Simulation summary

aqueous cleavage of the Si-C bond of Si(OH)F2-CH2SiH3 (a cluster model of SiC or SiCO) by HF with H3O⁺, extra explicit H2O: 3, etchant: 1 mol/L, preassociated, mechanism: associative, path: alternative to lowest found by r2SCAN-D4/SMD//B3LYP-D4 (remark: this method missed its lab check) => Gibbs energy barrier at 25 °C (largest rise from the reactants or any minimum reached first) 141.5 kJ/mol
Si–Si bond cleavage by aqueous NH2O⁻ at the (100)-like SiHF-Si edge site of the H-terminated Si10 cage cluster, with 3 extra explicit water molecules and 1 M etchant, via an associative route other than the lowest route identified by LC-ωPBE-D3(BJ)/SMD//B3LYP-D4 (remark: this method missed its lab check; rough, as a constrained structure stands in for a saddle) => Gibbs energy barrier at 25 °C (largest rise from the reactants or any minimum reached first) 66.0 kJ/mol
Si nitride Si-N scission by H3PO4 (Si(OH)3-NHSiH3 cluster, aqueous phase), 1 additional explicit water molecule(s), etchant 1 mol/L, associative pathway by r2SCAN-D4/SMD//B3LYP-D4 (remark: this method missed its lab check; ωB97M-V's Si-N barriers are far below those from measured etch rates) => Gibbs energy barrier at 25 °C (largest rise from the reactants or any minimum reached first) 28.8 kJ/mol, log10 of the Eyring rate per bond in s⁻¹ (25 °C, 1 mol/L of etchant) 7.7
aqueous cleavage of the Si-O bond of Si(CH3)2-O in the ring Si(CH3)2O(SiH2O) (a cluster model of a low-k organosilicate) by H3PO4, with 3 extra explicit water molecules and 1 M etchant, via an associative route other than the lowest route identified by LC-ωPBE-D3(BJ)/SMD//B3LYP-D4 (remark: this method missed its lab check) => Gibbs energy barrier at 25 °C (largest rise from the reactants or any minimum reached first) 57.8 kJ/mol
HF2⁻/NH4⁺ etching of the Si-H bond of Si(OH)3-H in water, extra explicit H2O: 3, etchant: 1 mol/L, preassociated, mechanism: associative by DLPNO-CCSD(T)/CBS//B3LYP-D4 plus ωB97M-V/SMD solvation (remark: this method missed its lab check) => Gibbs energy barrier at 25 °C (largest rise from the reactants or any minimum reached first) 65.8 kJ/mol, log10 of the Eyring rate per bond in s⁻¹ (25 °C, 1 mol/L of preassociated etchant) 1.3
aqueous Si(SiH3)2F-H + NH2O⁻ reaction (Si-H cleavage, Si cluster model), 3 additional explicit water molecules, 1 M etchant, associative mechanism by ωB97M-V/SMD//B3LYP-D4 (remark: this method missed its lab check) => Gibbs energy barrier at 25 °C (largest rise from the reactants or any minimum reached first, even off the path) 77.2 kJ/mol, log10 of the Eyring rate per bond in s⁻¹ (25 °C, 1 mol/L of etchant) -0.7, log10 of the second-order Eyring rate constant per bond in L mol⁻¹ s⁻¹ (25 °C, dilute limit) 7.4
aqueous-phase oxidation of SiH(OH)-Si at its Si-Si bond (edge site, H-passivated Si10 cluster, (100) model) by H2O2 with NH3, 3 additional explicit water molecules, 1 M preassociated etchant, stepwise oxidation by LC-ωPBE-D3(BJ)/SMD//B3LYP-D4 (remark: this method missed its lab check) => Gibbs energy barrier at 25 °C (largest rise from the reactants or any minimum reached first) 60.6 kJ/mol, log10 of the Eyring rate per bond in s⁻¹ (25 °C, 1 mol/L of preassociated etchant) 2.2
H3PO4-assisted hydrolysis of the Si-O bond of Si(C6H5)(OH)2-OSiH3 in water (cluster model of a low-k film or silane monolayer), 3 additional explicit water molecules, 1 M etchant, associative mechanism by LC-ωPBE-D3(BJ)/SMD//B3LYP-D4 (remark: this method missed its lab check) => Gibbs energy barrier at 25 °C (largest rise from the reactants or any minimum reached first) 80.5 kJ/mol, log10 of the Eyring rate per bond in s⁻¹ (25 °C, 1 mol/L of etchant) -1.3
HF2⁻-induced splitting of GaCl2(H2O)-NHGa(OH)2(H2O) (GaN model cluster) at its Ga–N bond under aqueous conditions, extra explicit waters: 3, etchant: 1 M, path: new group binds to the metal first by PBE0-D3(BJ)/SMD//B3LYP-D4 (remark: this method missed its lab check; the metal has fewer neighbors than in many solids, so may react far more easily than its film; the metal may hold too few waters; ωB97M-V's barriers on metals are below measured ones; forms with a further bridge, which can be much lower, were left out) => Gibbs energy barrier at 25 °C (largest rise from the reactants or any minimum reached first) 52.6 kJ/mol, log10 of the Eyring rate per bond in s⁻¹ (25 °C, 1 mol/L of etchant) 3.6
cleavage by F⁻ with NH4⁺ of the Si–O bond of Si(NH2)3–OSiH3, a silicon oxynitride cluster, in aqueous medium, extra explicit H2O: 3, etchant: 1 mol/L, preassociated, mechanism: associative by r2SCAN-D4/SMD//B3LYP-D4 (remark: this method missed its lab check; probably overstates the barrier, as another protonated group would leave first) => Gibbs energy barrier at 25 °C (largest rise from the reactants or any minimum reached first, even off the path) 70.4 kJ/mol, log10 of the Eyring rate per bond in s⁻¹ (25 °C, 1 mol/L of preassociated etchant) 0.5
wet-chemical oxidation by aqueous H2SO5 of the Si-Si bond of Si(OH)2-Si on a Si(100)-like edge of a 10-atom Si cage cluster passivated with H, 3 additional explicit water molecules, 1 M preassociated etchant, stepwise oxidation by ωB97M-V/SMD//B3LYP-D4 (remark: this method missed its lab check) => Gibbs energy barrier at 25 °C (largest rise from the reactants or any minimum reached first) 80.0 kJ/mol, log10 of the Eyring rate per bond in s⁻¹ (25 °C, 1 mol/L of preassociated etchant) -1.2
the aqueous cleavage of the Si-O bond of Si(OSiH3)F2-OSiH3 (a cluster model of SiO2) by H3PO4, 2 further explicit waters, etchant at 1 mol/L, associative path by ωB97M-V/C-PCM//B3LYP-D4 (remark: this method missed its lab check) => Gibbs energy barrier at 25 °C (largest rise from the reactants or any minimum reached first) 65.6 kJ/mol, log10 of the Eyring rate per bond in s⁻¹ (25 °C, 1 mol/L of etchant) 1.3
the aqueous cleavage of the Si-N bond of SiF2-NH in the ring SiF2NH(SiH2NH)3 (a cluster model of silicon nitride) by water (helped by H3PO4), 3 further explicit waters, etchant at 1 mol/L, an alternative to the lowest path found, associative path by LC-ωPBE-D3(BJ)/SMD//B3LYP-D4 (remark: this method missed its lab check; ωB97M-V's Si-N barriers are far below those from measured etch rates) => Gibbs energy barrier at 25 °C (largest rise from the reactants or any minimum reached first) 43.0 kJ/mol
aqueous cleavage of the Si-O bond of Si((CH2)3NH2)(OH)2-OSiH3 (a cluster model of a low-k film or a silane's monolayer) by acid hydrolysis with H3O⁺, with 3 extra explicit water molecules and 1 M etchant, via an associative route other than the lowest route identified by r2SCAN-D4/SMD//B3LYP-D4 (remark: this method missed its lab check) => Gibbs energy barrier at 25 °C (largest rise from the reactants or any minimum reached first) 85.0 kJ/mol
the aqueous cleavage of the Ge-Si bond of GeH2-Si on an edge of a ten-atom cage cut from silicon and capped with H, as on a (100) face, with Si elsewhere (a cluster model of SiGe) by HF2⁻, 3 further explicit waters, etchant at 1 mol/L, direct path with no adduct by ωB97M-V/SMD//B3LYP-D4 (remark: this method missed its lab check; ωB97M-V's barriers for Ge and SiGe are far above those from measured etch rates) => Gibbs energy barrier at 25 °C (largest rise from the reactants or any minimum reached first) 155.5 kJ/mol, log10 of the Eyring rate per bond in s⁻¹ (25 °C, 1 mol/L of etchant) -14.4, log10 of the second-order Eyring rate constant per bond in L mol⁻¹ s⁻¹ (25 °C, dilute limit) -14.4
oxidation of the Si-Si bond in the silicon cluster model Si(SiH3)(OH)2-SiH3 by H2O2 in aqueous solution, 1 explicit waters beyond the reactants, c(etchant) = 1 mol/L, multistep oxidation by ωB97M-V/C-PCM//B3LYP-D4 (remark: this method missed its lab check) => Gibbs energy barrier at 25 °C (largest rise from the reactants or any minimum reached first) 109.4 kJ/mol, log10 of the Eyring rate per bond in s⁻¹ (25 °C, 1 mol/L of etchant) -6.4
acidic hydrolysis of GeH3-H with H3O⁺ in aqueous solution (Ge–H bond scission), reactants plus 3 explicit H2O, etchant conc. 1 M, direct non-adduct route by ωB97M-V/C-PCM//B3LYP-D4 (remark: this method missed its lab check; ωB97M-V's barriers for Ge and SiGe are far above those from measured etch rates) => Gibbs energy barrier at 25 °C (largest rise from the reactants or any minimum reached first) 147.5 kJ/mol, log10 of the Eyring rate per bond in s⁻¹ (25 °C, 1 mol/L of etchant) -13.0
the aqueous cleavage of the Ge-O bond of Ge(GeH3)3-OH (a cluster model of germanium) by HCl, 3 further explicit waters, etchant at 1 mol/L, its parts already together, direct path with no adduct by r2SCAN-D4/SMD//B3LYP-D4 (remark: this method missed its lab check; a deeper minimum may come first, from which it would be higher) => Gibbs energy barrier at 25 °C (largest rise from the reactants or any minimum reached first) 28.0 kJ/mol
OH⁻-induced splitting of the Si–Si linkage in SiHF2-SiH3 (a molecular model of silicon) in water with N(CH3)4⁺ present, extra explicit H2O: 3, etchant: 1 mol/L, preassociated, mechanism: associative, path: alternative to lowest found by ωB97M-V/SMD//B3LYP-D4 (remark: this method missed its lab check; rough, as a constrained structure stands in for a saddle) => Gibbs energy barrier at 25 °C (largest rise from the reactants or any minimum reached first) 52.8 kJ/mol
the aqueous cleavage of the Si-N bond of Si(CH3)2(NH2)-NHSiH3 (a cluster model of SiCN) by OH⁻ with N(CH3)4⁺, 3 further explicit waters, etchant at 1 mol/L, its parts already together, associative path by r2SCAN-D4/SMD//B3LYP-D4 (remark: this method missed its lab check; ωB97M-V's Si-N barriers are far below those from measured etch rates) => Gibbs energy barrier at 25 °C (largest rise from the reactants or any minimum reached first) 74.0 kJ/mol, log10 of the Eyring rate per bond in s⁻¹ (25 °C, 1 mol/L of preassociated etchant) -0.2
aqueous-phase scission of the silicon–oxygen bond in Si(OH)3-OSi(OH)3 (a molecular model for SiO2) by HF, with 2 extra explicit water molecules and 1 M etchant, via an associative route other than the lowest route identified by r2SCAN-D4/SMD//B3LYP-D4 (remark: this method missed its lab check) => Gibbs energy barrier at 25 °C (largest rise from the reactants or any minimum reached first) 55.9 kJ/mol
Hf-N scission by HF at an oxidized Hf nitride surface (aqueous, cluster model Hf(OH)3-NH2), extra explicit waters: 3, etchant: 1 M, path: new group binds to the metal first by ωB97M-V/SMD//B3LYP-D4 (remark: this method missed its lab check; the metal has fewer neighbors than in many solids, so may react far more easily than its film; the metal may hold too few waters; ωB97M-V's barriers on metals are below measured ones) => Gibbs energy barrier at 25 °C (largest rise from the reactants or any minimum reached first) 50.5 kJ/mol, log10 of the Eyring rate per bond in s⁻¹ (25 °C, 1 mol/L of etchant) 4.0
Si–C bond cleavage by HF in the low-k organosilicate cluster model Si(OH)3-CH3 in aqueous solution, with 4 extra explicit water molecules and 1 M etchant, via an associative route other than the lowest route identified by r2SCAN-D4/SMD//B3LYP-D4 (remark: this method missed its lab check) => Gibbs energy barrier at 25 °C (largest rise from the reactants or any minimum reached first) 149.8 kJ/mol
the aqueous cleavage of the Si-O bond of SiF3-OSiH3 (a cluster model of SiO2) by H3PO4, no further explicit waters, etchant at 1 mol/L, associative path by r2SCAN-D4/SMD//B3LYP-D4 (remark: this method missed its lab check) => Gibbs energy barrier at 25 °C (largest rise from the reactants or any minimum reached first) 53.5 kJ/mol, log10 of the Eyring rate per bond in s⁻¹ (25 °C, 1 mol/L of etchant) 3.4